{"formula": "C2GeSi9", "sg": "Pmm2, orthorhombic", "case": "+1.6% uniaxial strain parallel to [100]", "xc": "HSEsol", "DOS near EF (about ±0.4 eV) [states/eV per atom]": 0.031, "ΔE vs. the undeformed cell [meV/atom]": 2.555, "applied uniaxial stress (σ > 0 for tension) [GPa]": 3.060}